crystal, symmetry, system, method, result
Bi2Ga4O9, "P21212, No. 18", "temperature: 900, bands: hse06, carriers: electrons, doping: 19", phonons at Γ and the response to a field (r2SCAN), low-frequency dielectric constant used as input to AMSET 16.1; effective polar phonon energy 52 meV
BaSb2O6, "P-31m, No. 162", -, HSE06, largest eigenvalue of the κ_l tensor at 300 K (HSE06 + BTE) 10.87 W m⁻¹ K⁻¹